Simulation summary

Formula  Symmetry  Method  Magnetic moment [μB per atom]
CsHBr2  P4/mmm  DFT-r2SCAN  0.00
Cu4HfS3  P-43m  DFT-HSE06  0.00
TlSe-type In0.5Ga0.5Te  -  DFT-r2SCAN  0.00
NaMn2AuAs2  I4mm  r2SCAN+rVV10  0.00